DFT results

When wurtzite SiGe [P63mc] (-2.4% biaxial strain in the (0001) plane) is calculated with PET-OMat-S (machine-learned potential), the E(ε) − E(0) is 15.17 meV/atom and the mean biaxial stress (tension positive) is -4.786 GPa.

When ordered Cd$_{0.2}$Zn$_{0.8}$Te [#156] (-2% biaxial strain in the (0001) plane) is calculated with r2SCAN+rVV10, the E(ε) − E(0) is 7.564 meV/atom and the mean biaxial stress (tension positive) is -2.122 GPa.

We ran r2SCAN+D3(BJ) on 2H-WS$_{2}$ (+2.25% shear strain between [11-20] and [0001]) and found that its E(ε) − E(0) is 0.475 meV/atom and its shear stress σ$_{s}$ is 0.371 GPa.

When ordered Mg$_{0.5}$Zn$_{0.5}$S$_{0.5}$Se$_{0.5}$ [#160] (+1.5% biaxial strain in the (10-10) plane) is calculated with r2SCAN meta-GGA, the E(ε) − E(0) is 3.258 meV/atom and the mean biaxial stress (tension positive) is 1.516 GPa.

When ordered Hf$_{0.5}$Ti$_{0.5}$SiS$_{4}$ [#119] (-1.5% uniaxial strain along [100]) is calculated with PET-MAD-S 1.6 (machine-learned potential), the E(ε) − E(0) is 1.542 meV/atom and the stress along the uniaxial loading direction (positive for tension) is -1.664 GPa.

When MgInAlO$_{4}$ [#160] (+1% uniaxial strain along [0001]) is calculated with DFT (PBEsol), the E(ε) − E(0) is 0.634 meV/atom and the stress along the uniaxial loading direction (positive for tension) is 1.985 GPa.

When wurtzite CdSe [#186] (+1% biaxial strain in the (10-10) plane) is calculated with r2SCAN meta-GGA, the E(ε) − E(0) is 1.249 meV/atom and the mean biaxial stress (tension positive) is 0.691 GPa.

We ran r2SCAN meta-GGA on ordered Si$_{0.5}$Sn$_{0.25}$Ge$_{0.25}$ [#9] (+2% uniaxial strain along [001], other dimensions held) and found that its E(ε) − E(0) is 4.350 meV/atom and its stress along the uniaxial loading direction (positive for tension) is 2.865 GPa.

When RaSr$_{2}$Se$_{3}$ [#164] (+1% biaxial strain in the (11-20) plane) is calculated with r2SCAN meta-GGA, the E(ε) − E(0) is 1.644 meV/atom and the mean biaxial stress (tension positive) is 0.779 GPa.

We ran PET-MAD-S 1.6+D3(BJ) (machine-learned potential) on SrHfO3 [Cmcm] (-1% biaxial strain in the (001) plane) and found that its E(ε) − E(0) is 2.457 meV/atom and its mean biaxial stress (tension positive) is -2.910 GPa.

When In2PAs [P3m1] (+1.2% biaxial strain in the (0001) plane) is calculated with OFR2, the E(ε) − E(0) is 2.386 meV/atom and the mean biaxial stress (tension positive) is 1.541 GPa.

We ran DFT (PBEsol) on spinel CdIn$_{2}$O$_{4}$ (-1% uniaxial strain along [001]) and found that its E(ε) − E(0) is 0.355 meV/atom and its stress along the uniaxial loading direction (positive for tension) is -0.812 GPa.